Calculated properties

| formula | symmetry | system | theory | remark | result |
|---|---|---|---|---|---|
| Al$_{2}$MnTi | #123 | - | PET-OMat-S (machine-learned potential) | without LO-TO splitting | highest phonon wavenumber at q = 0 (without LO–TO splitting) 320 cm-1 |
| HgCdS$_{2}$(10$\bar{1}$0) slab | #166 | 4.7 Å film | PBEsol+D3(BJ) | doubtful: it includes the strain energy of another functional's geometry | specific surface energy 0.71 J m-2 |
| Ag3PS4 | Pmn21 | Ir substituting for P, 1 in 4 | HSE06 hybrid DFT | - | length of lattice vector a 7.819 Å; b-axis length 6.890 Å; lattice parameter c 6.599 Å; ⟨d⟩ from the doped site to its 4 NNs 2.201 Å; volume change per atom 1.036 % |
| In$_{2}$Mg$_{2}$Ca$_{3}$(100) slab | #71 | 9.3 Å film | BLYP | - | specific surface energy 0.54 J m-2 |
| Sn$_{2}$Ti$_{6}$O(0001) slab | #164 | 14.2 Å film | r2SCAN meta-GGA | - | specific surface energy 1.95 J m-2 |
| AlB2P2As | C2 | (100) surface, 5.1 Å film | HSE06 hybrid DFT | - | mean nearest-neighbour distance 2.029 Å; extent of the slab's atomic coordinates along the surface normal 3.978 Å; shortest nearest-neighbor distance 1.916 Å |
| PdSrF$_{6}$ | #148 | neutral interstitial Pd, 32-atom cell | DFT (PBEsol) | - | total spin moment per cell 0.000 Bohr magnetons; maximum site-projected spin moment 0.575 Bohr magnetons |
| Al$_{7}$Au | #225 | neutral Al monovacancy (next to 10 Al and 2 Au), 64-atom cell | r2SCAN-L | doubtful | N(E) within ~0.4 eV of E$_{F}$ 0.391 states/eV per atom |